DFT results

compound & symmetry & functional & result \\
\hline
F$_8$GeSr$_2$ & #12 & DFT-r2SCAN & mean electron effective mass 0.69 m_e \\
LaYTa2O8 & P2 & DFT-PBEsol & onset of strong absorption (10 per μm) 4.479 eV; reflectance at 589 nm 15.98 %; refractive index at 589 nm 2.332; extinction coefficient at 589 nm 0.000; refractive index at 193 nm 2.434; extinction coefficient at 193 nm 1.151 \\